First-principles data

O6Pb2TiZr (#6) was studied in r2SCAN, where its average nearest-neighbor distance around Ti (CN = 5) equals 1.928 Å and its average nearest-neighbor distance around Zr (CN = 5) equals 2.037 Å.